Compound  Symmetry  Case  Method  Remark  Result
2H-WSe2  -  O_{Se}–Ta_{W}, 2H polytype, at the measured lattice, charge -1, Cs symmetry, local vibrational mode: the highest of 4  r²SCAN  -  fraction of the mode's kinetic energy localized on the defect's O atom 0.94; angle of the mode eigenvector to the crystallographic c axis at the defect's oxygen atom 2 °
4H-SiC  -  Mg_{Si}–C_{i}, 4H polytype, charge +1, Cs symmetry, local vibrational mode: the 7th highest of 8, mostly of atoms other than the defect's C and Mg, in a phonon gap  r²SCAN  -  squared amplitude of the normalized mass-weighted eigenvector on a C atom 2.11 Å from the defect Mg 0.26; kinetic-energy fraction of the mode carried by the higher-contributing of 2 C atoms 1.68 Å from the defect's C 0.08; mode KE fraction on a C neighbor at 1.68 Å from the defect C (lower value of 2 such neighbors) 0.07; kinetic energy fraction of the mode localized on the larger contributor of the 2 Si neighbors at 2.54 Å from the defect Mg 0.06; mode KE fraction on one Si at 2.54 Å from defect Mg (lower of 2 values) 0.06; fraction of the mode's kinetic energy localized on the defect's C atom 0.05
cubic AlAs  -  point defect O_{As}, charge +1, C3v symmetry, local vibrational mode: the 3rd highest of 5, mostly of atoms other than the defect's O, degenerate, in a phonon gap  r²SCAN  the structure may be metastable in r2SCAN  KE(Al)/KE(mode) for Al at 1.94 Å from defect O (maximum over 3 such atoms) 0.18; fraction of the mode's kinetic energy on an Al atom 1.94 Å from the defect's O (2nd largest fraction among 3 such atoms) 0.15; fraction of the mode's kinetic energy on a nearby Al atom (larger contribution of 2 such atoms) 0.07; fractional contribution to the mode's kinetic energy from the 3rd largest contributor of 3 aluminum atoms 1.94 Å from the defect's oxygen 0.07; fraction of the mode's kinetic energy on a nearby Al atom (smaller contribution of 2 such atoms) 0.06
alpha-GaN  -  Si_{Ga}–F_{i}, charge 0, Cs symmetry, local vibrational mode: the 9th highest of 10 found about its light atoms, in a phonon gap  r²SCAN  further local modes may be missing  fraction of the mode's kinetic energy localized on the defect's F atom 0.25; fraction of the mode's kinetic energy localized on the defect's Si atom 0.22; fractional contribution to the mode kinetic energy from a Ga atom in the neighbourhood of the defect 0.10; squared amplitude of the normalized mass-weighted eigenvector on a Ga atom 2.01 Å from the defect F 0.06; fraction of the mode's kinetic energy on one N atom 1.84 Å from the defect Si atom 0.06; fractional contribution to the mode's kinetic energy from the larger contributor of 2 nitrogen atoms 1.83 Å from the defect's silicon 0.05
zinc-blende InP  -  O_{P}–P_{In}, charge +1, C3v symmetry, local vibrational mode: the 3rd highest of 7 found about its light atoms  r²SCAN  further local modes may be missing  fraction of the mode's kinetic energy localized on the defect's P atom 0.32; fraction of the mode's kinetic energy on one P atom 2.27 Å from the defect P (largest among 3 such atoms) 0.23; fraction of the mode's kinetic energy on one P atom 2.27 Å from the defect P (2nd largest among 3 such atoms) 0.21; KE_atom/KE_mode for P at 2.27 Å from the defect P (rank 3 of 3 such atoms, largest share first) 0.19; angular deviation from ⟨111⟩ of the motion of the phosphorus atom in the defect 3 °
sapphire (Al2O3)  -  C_{O}–Ge_{Al}, charge 0, C1 symmetry, local vibrational mode: the only one  r²SCAN  -  fraction of the mode's kinetic energy localized on the defect's C atom 0.85; fraction of the mode's kinetic energy on one Al atom 1.91 Å from the defect C atom 0.04; squared amplitude of the normalized mass-weighted eigenvector on a Ge atom 1.83 Å from the defect C 0.04; angle of the mode eigenvector to the crystallographic c axis at the defect's carbon atom 55 °
zinc-blende GaAs  F-43m, no. 216  B_{Ga}–Cu_{Ga}, charge -2, Cs symmetry, local vibrational mode: the 3rd highest of 3  r²SCAN  -  fraction of the mode's kinetic energy localized on the defect's B atom 0.94; fractional contribution to the mode's kinetic energy from the larger contributor of 2 arsenic atoms 2.20 Å from the defect's boron 0.02; proportion of the vibrational mode's kinetic energy carried by an As neighbour 2.20 Å away from the B of the defect (lesser share of 2 such neighbours) 0.02; angular deviation from ⟨110⟩ of the motion of the boron atom in the defect 2 °
zinc-blende Si0.5Ge0.5  -  B_{Si}–V_{Si}, an ordered alloy, charge 0, Cs symmetry, local vibrational mode: the highest of 3  r²SCAN  the cell may be too small; may depend on the cell's size and k-points  fraction of the mode's kinetic energy localized on the defect's B atom 0.93; squared amplitude of the normalized mass-weighted eigenvector on a Ge atom 2.10 Å from the defect B 0.04; angular deviation from ⟨100⟩ of the motion of the boron atom in the defect 23 °
cubic Y2O3  -  N_{O}–V_{Y}, charge +4, C1 symmetry, local vibrational mode: the 6th highest of 6, mostly of atoms other than the defect's N  r²SCAN  -  fraction of the mode's kinetic energy on one O atom 1.26 Å from the defect N atom 0.37; fraction of the mode's kinetic energy on one O atom 1.24 Å from the defect N atom 0.34; fraction of the mode's kinetic energy on one O atom 1.27 Å from the defect N atom 0.22; fraction of the mode's kinetic energy localized on the defect's N atom 0.07
A-La2O3  -  Y_{La}–H_{i}, charge -1, Cs symmetry, local vibrational mode: the highest of 4  r²SCAN  -  fraction of the mode's kinetic energy localized on the defect's H atom 0.95; angle of the mode eigenvector to the crystallographic c axis at the defect's hydrogen atom 90 °
diamond-cubic Ge  -  Al_{Ge}–N_{Ge}, at the measured lattice, charge 0, C3v symmetry, local vibrational mode: the highest of 4, shared by the defect's N and Al  r²SCAN  -  fraction of the mode's kinetic energy localized on the defect's N atom 0.81; fraction of the mode's kinetic energy localized on the defect's Al atom 0.17; angular deviation from ⟨111⟩ of the motion of the nitrogen atom in the defect 0 °
HfSiO4  I41/amd  B on Si's site next to a vacancy of O, charge +1, Cs symmetry, local vibrational mode: the highest of 3  r²SCAN  -  fraction of the mode's kinetic energy localized on the defect's B atom 0.69; KE(O)/KE(mode) for O at 1.39 Å from defect B (maximum over 3 such atoms) 0.12; fraction of the mode's kinetic energy on an O atom 1.39 Å from the defect's B (2nd largest fraction among 3 such atoms) 0.06; fractional contribution to the mode's kinetic energy from the 3rd largest contributor of 3 oxygen atoms 1.39 Å from the defect's boron 0.06; angle of the mode eigenvector to the crystallographic c axis at the defect's boron atom 21 °